DFT results

Within RPBE//rev-vdW-DF2, Si<sub>3</sub>H<sub>8</sub>* → SiH<sub>3</sub>SiH<sub>2</sub>* + SiH<sub>3</sub>* on Si-terminated NbSi<sub>2</sub>(10-12) with 3.9 N(CH<sub>3</sub>)<sub>2</sub> nm⁻² preadsorbed (1.53 nm² cell) (remark: the surface itself rearranges; the layer rearranges into a higher form than its reference, and a lower one may exist; only an estimate, as no saddle converged; it binds differently on the clean surface; the clean surface's value is doubtful) is found to have an E<sub>TS</sub>(covered) − E<sub>TS</sub>(clean), both relative to the gas phase of 2.52 eV.
Within r2SCAN on HSE06 geometries, a nearest-neighbor N<sub>C</sub>–Cl<sub>C</sub> pair in 4H-carborundum in P6<sub>3</sub>mc, #186 (4H polytype, charge -1, spin 1/2, on the hexagonal site of C and the hexagonal site of C, about C1 symmetry, nucleus: N with 3 Si at 1.75 to 1.78 Å, part of the defect, 3.54 Å from the atom with the most spin) (remark: in a test radical the isotropic part was over 25% off the all-electron value) is found to have a ¹⁴N Fermi contact hyperfine constant of 1.43 MHz and a nitrogen-14 anisotropic hyperfine parameter (A∥ − a)/2 of 0.09 MHz.